Computed values

formula & symmetry & functional & remark & result \\
\hline
FeSnIrO$_{6}$ & #163 & r²SCAN+U & - & first-neighbor distance r(Ir–O) 1.96 angstrom; first-neighbor distance r(Fe–O) 2.06 angstrom; first-neighbor distance r(Sn–O) 2.06 angstrom \\
Ag$_{3}$InGa$_{8}$Se$_{14}$ & #8 & r²SCAN + spin-orbit coupling & - & energy separation of the spin-split valence bands 13 meV; valence-band spin-splitting coefficient α 0.18 eV Å; magnitude of the conduction-band spin splitting 0.00 meV; spin-splitting coefficient α$_{CB}$ 0.09 eV Å \\
Mg$_{3}$ZrCu$_{4}$ & #166 & r²SCAN & - & bulk modulus B 88 GPa \\
Cu$_{5}$Si & #8 & r²SCAN & - & average QTAIM charge of Cu -0.01 e; average QTAIM charge of Si 0.06 e \\
Rb$_{2}$PtI$_{4}$ & #139 & r²SCAN+rVV10 & - & EFG V$_{zz}$ (Rb) -0.98 ×10²¹ V/m²; (V$_{xx}$ − V$_{yy}$)/V$_{zz}$ at the Rb site 0.00; size of the Rb NMR quadrupolar coupling C$_{Q}$ 3.18 MHz; frequency of the uppermost Rb NQR line 1.59 MHz; EFG V$_{zz}$ (I) 58.1 ×10²¹ V/m²; (V$_{xx}$ − V$_{yy}$)/V$_{zz}$ at the I site 0.16 \\
C12H12CdI2N2 & C2/c & r²SCAN+rVV10 & - & C$_{11}$ 14.1 GPa; C$_{12}$ 5.6 GPa; C$_{13}$ 13.0 GPa; C$_{22}$ 34.7 GPa; C$_{23}$ 5.8 GPa; C$_{33}$ 20.2 GPa \\
La$_{3}$FeAlS$_{7}$ & #173 & r²SCAN & - & basal-plane hole effective mass 45 mₑ; m$_{h}$* along c 1.6 mₑ \\
NbNi$_{2}$Zn$_{2}$ & #65 & r²SCAN & - & ⟨V$_{Bader}$⟩(Nb) 13.8 Å3; ⟨V$_{Bader}$⟩(Ni) 13.1 Å3; ⟨V$_{Bader}$⟩(Zn) 14.0 Å3 \\
Y2MnAlC & P4/mmm & r²SCAN & - & ⟨V$_{Bader}$⟩(Y) 16.1 Å3; ⟨V$_{Bader}$⟩(Mn) 17.2 Å3; ⟨V$_{Bader}$⟩(Al) 32.0 Å3; ⟨V$_{Bader}$⟩(C) 15.6 Å3 \\
SrY$_{2}$Si$_{6}$ & #191 & r²SCAN & - & ρλ along the worst axis 19.2 ×10⁻¹⁶ Ω m² \\
Sr2Au2Ge & C2/m & r²SCAN & metallic, and in good metals electrons carry most of the heat & Pugh ratio (K/G) 2.39; P-wave velocity V$_{P}$ 3.12 km/s; shear wave velocity 1.62 km/s; mean sound speed 1.81 km/s; Debye temperature T$_{D}$ 179 K; minimum lattice contribution to the thermal conductivity 0.39 W/(m·K) \\
Zr$_{5}$Ge$_{2}$Te & #140 & r²SCAN & - & density of states at the Fermi energy including spin-orbit interaction 0.57 per eV per atom \\